First-principles data

crystal & space group & case & method & result \\
\hline
orthorhombic CaGaB$_{3}$O$_{7}$ & Cmme & at 600 K & r²SCAN & frequency below which heat is carried in 100 nm grains (50%) 178 cm-1; frequency below which heat is carried in 100 nm grains (90%) 693 cm-1 \\
NiCrO4 & Cmcm & at 600 K & r2SCAN+U & lattice thermal conductivity 5.9 W/(m K); isotopically pure lattice thermal conductivity 6.0 W/(m K); lattice thermal conductivity in 100 nm grains 4.5 W/(m K); lattice thermal diffusivity 1.8 mm²/s; isochoric heat capacity 3.22 MJ/(m³ K); heat capacity weighted anharmonic linewidth percent of frequency 2.8 \\